DFT results

DFT-HSE06 gives monoclinic ZnSeO₃·H₂O (No. 14) a calculated layer band gap of 6.22 eV.
DFT-HSE06 predicts that Na2Hf(OH)6 (R-3) has a calculated layer band gap of 5.74 eV.
DFT-HSE06 predicts that NiZrSnS3 (P21/m) has a calculated layer band gap of 1.04 eV.
DFT-HSE06 predicts that orthorhombic InCl (indium(I) chloride) (No. 63) has a calculated layer band gap of 3.63 eV.
DFT-HSE06 gives trigonal Br6 Ga2 Hf1 (No. 162) a calculated layer band gap of 3.20 eV.
DFT-HSE06 predicts that MnSb4Se7 (Cm) has a calculated layer band gap of 0.97 eV.
r2SCAN+rVV10 predicts that orthorhombic At1 Gd1 Se1 (No. 59) has a calculated layer band gap of 2.39 eV, a calculated layer least direct gap of 2.54 eV and a calculated layer band gap with spin-orbit coupling of 1.93 eV.
DFT-HSE06 predicts that triclinic C₂₀H₂₀CdN₂O₈ (No. 2) has a calculated layer band gap of 2.83 eV.